| compound | case | method | remark | activation barrier from the adsorbed reactant [eV] | reverse activation barrier from the separately adsorbed products [eV] |
|---|---|---|---|---|---|
| HCOOH* dissociation to HCOO* and H* on the Ru(10-15) surface at a Cp precoverage of 1.8 nm⁻² | lateral cell area: 1.69 nm² | optB88-vdW//rev-vdW-DF2 | the same calculation in rev-vdW-DF2 missed its lab check on clean surfaces' barriers | 0.33 | 1.85 |